{"formula": "C24H28N2O6", "sg": "P-1, no. 2", "xc": "r2SCAN+rVV10", "bulk over shear modulus": 2.42, "longitudinal sound speed [km/s]": 3.83, "transverse sound speed [km/s]": 1.98, "mean sound speed [km/s]": 2.21, "Debye temperature [K]": 321, "minimum lattice thermal conductivity [W/(m K)]": 1.0}